Compound & Space group & System & Functional & Ionization energy [eV] \\
\hline
Na5HCl4 & I4/mmm & (100) surface, 3.9 Å film & HISS & 6.48 \\